{"formula": "DyCo3B2", "sg": "P6/mmm", "xc": "DFT-PBEsol", "remark": "doubtful", "density of states within about 0.2 eV of the Fermi energy [states/eV per atom]": 1.430}
{"formula": "TiCo2PtSi5", "sg": "P3m1", "xc": "DFT (LDA)", "density of states within about 0.2 eV of the Fermi energy [states/eV per atom]": 0.455}